| Compound | Space group | System | Method | Remark | Formation energy [eV] |
|---|---|---|---|---|---|
| Al6 Nb1 Ni3 Ta2 | Cm | neutral niobium on the aluminum site (Nb_Al) (site 1 of 6), 36-atom host supercell, chemical potentials taken from the elemental phases | DFT (LDA) | doubtful: it includes the strain energy of another functional's geometry | 0.0 |
| ordered Sc0.125Ga0.125Al0.75N | Pm | neutral vacant nitrogen site (Va_N) (site 4 of 8), 32-atom host supercell, chemical potentials taken from the elemental phases | DFT-PBEsol | - | 4.3 |
| sodium orthotitanate | P-1 | neutral vacant sodium site (Va_Na) (site 1 of 4), 36-atom host supercell, chemical potentials taken from the elemental phases | MACE-MPA-0 (machine-learned potential) | - | 2.6 |
| Hf3ZrN4 | R3m | neutral Hf vacancy (site 1 of 3), 32-atom cell, from the pure elements | DFT-PBEsol | - | 3.6 |
| B7P4AsSb2 | Cm | neutral P vacancy (site 2 of 4), 28-atom cell, from the pure elements | DFT-HSE06 | doubtful: it includes the strain energy of another functional's geometry | 6.3 |
| Cs1 Ir1 S2 | P6_3/mmc | neutral vacant cesium site (Va_Cs), 32-atom host supercell, chemical potentials taken from the elemental phases | DFT-PBEsol | - | 1.4 |
| As1 Sc5 Te5 | C2/m | neutral vacant tellurium site (Va_Te) (site 3 of 3), 33-atom host supercell, chemical potentials taken from the elemental phases | MS-PBEl | doubtful: it includes the strain energy of another functional's geometry | 3.4 |
| strontium carbonate | Imm2 | neutral vacant oxygen site (Va_O) (3-fold site), 30-atom host supercell, chemical potentials taken from the elemental phases | SevenNet-l3i5 (machine-learned potential) | - | 4.4 |
| lithium hexafluorostannate | P4_2/mnm | neutral interstitial hydrogen atom (H_i), 36-atom host supercell, chemical potentials taken from the elemental phases | SCAN | doubtful: it includes the strain energy of another functional's geometry | 2.1 |
| Ca1 In1 La1 Sn1 | F-43m | neutral tin self-interstitial (Sn_i), 32-atom host supercell, chemical potentials taken from the elemental phases | DFT (LDA) | doubtful: it includes the strain energy of another functional's geometry | 0.2 |
| Co1 Nb2 Pt1 | P4/mmm | neutral vacant cobalt site (Va_Co), 32-atom host supercell, chemical potentials taken from the elemental phases | PET-OMat-S (machine-learned potential) | - | 1.8 |
| ordered MoVS2.5Te1.5 | P3m1 | neutral vacant molybdenum site (Va_Mo) (next to 6 S), 36-atom host supercell, chemical potentials taken from the elemental phases | r2SCAN+rVV10 | - | 5.6 |